First-principles data

the gas-phase reaction Al(C2H5)2(CH3O) → AlH(C2H5)(CH3O) + C2H4
functional: transition-state theory on r2SCAN-D4//PBE0-D3(BJ) with Lindemann falloff
remark: the same calculation in ωB97M-V missed its lab check on main-group rates
common logarithm of the gas-phase rate coefficient in s⁻¹ at 300 °C, N2 pressure 100 Pa: 0.3